Calculations on SnZnAsP in I212121 with M06-SX yield a computed smallest direct gap of 1.313 eV.
With LC-ωPBE, we obtain for Te2I in C2/m (+2.25% shear strain between [001] and [010]) a computed smallest direct gap of 5.549 eV.
With GW (G0W0@r2SCAN), we obtain for CdTeMoO6 in P21212 a computed smallest direct gap of 4.911 eV. In experiments on CdTeMoO6 (tetragonal, P-421m), the band gap is 3.59 eV.
Calculations on C10Br8N2 in P21/c (at 3 GPa) with DD-RSH-CAM yield a computed smallest direct gap of 4.288 eV.